r2SCAN predicts that a neutral Y interstitial in Y2Au2In (space group P4/mbm) (30-atom cell) has a max. displacement of host atoms of 0.977 angstrom. r2SCAN gives neutral interstitial arsenic in Al7NAs6 (space group R3) (periodic cell with 42 atoms) a max. displacement of host atoms of 1.065 angstrom. r2SCAN+D3(BJ) gives neutral interstitial selenium in Sb2Se (space group P-3m1) (periodic cell with 36 atoms) a max. displacement of host atoms of 1.061 angstrom. r2SCAN predicts that a neutral O interstitial in Sr2Bi3 (space group Pnna) (40-atom cell) has a max. displacement of host atoms of 0.487 angstrom. r2SCAN predicts that a neutral Ti interstitial in TiWP2 (space group P-3m1) (36-atom cell) has a max. displacement of host atoms of 0.388 angstrom. r2SCAN gives a neutral palladium-on-antimony antisite defect in Pd3Sb2S2 (space group I213) (periodic cell with 28 atoms) (remark: doubtful: the cells may differ in a second way, such as a distortion that only some of them made, so their differences needn't come from the stated change) a max. displacement of host atoms of 0.591 angstrom. r2SCAN predicts that neutral interstitial sulfur in Cd4SSe3 (space group Amm2) (periodic cell with 32 atoms) has a max. displacement of host atoms of 1.117 angstrom. r2SCAN gives neutral nitrogen at an interstitial site in TiPd8 (space group I4/mmm) (periodic cell with 27 atoms) a max. displacement of host atoms of 0.131 angstrom.